Simulation summary

| Compound | Space group | Functional | Bare plasma frequency ω_pl [eV] | RMS Fermi velocity [×10⁵ m/s] | λ × ρ_0 [×10⁻¹⁶ Ω m²] | Minimum plasma frequency [eV] | Maximum plasma frequency [eV] | Resistivity × MFP along the best axis [×10⁻¹⁶ Ω m²] |
|---|---|---|---|---|---|---|---|---|
| V5Cr4Zn | P4/mmm | r²SCAN | 3.71 | 2.82 | 11.1 | 1.66 | 4.39 | 7.99 |
| PdAg5Au6 | C2/m | r²SCAN | 7.33 | 11.5 | 11.0 | 6.76 | 7.89 | 9.74 |